Calculated properties

According to HSE06 on r²SCAN+rVV10 geometries, AlN:Mg,Si (16.7 and 16.7 cat%, respectively), layered hexagonal structure with the layers fixed flat (pinned to the wurtzite polymorph's (0001) surface mesh, biaxial in-plane strain of +3%, cation disorder from a single Al$_{32}$Mg$_8$Si$_8$N$_{48}$ SQS) (remark: not checked against measurements) has a highest filled level relative to the wurtzite film's (aligned at the anions) of 0.62 eV and a lowest empty level relative to the wurtzite film's (aligned at the anions) of 0.79 eV.